Computed values

Calculations on the gas-phase reaction BH2(CF3) → BH(CF3) + H with a collision-limit estimate on ωB97M(2)//PBE0-D3(BJ) (remark: not checked against measurements) yield a log10 of an upper bound on the high-pressure rate constant in s⁻¹ (200 °C) of -32.7, a log10 of an upper bound on the high-pressure rate constant in s⁻¹ (300 °C) of -24.1 and a log10 of an upper bound on the high-pressure rate constant in s⁻¹ (400 °C) of -18.0.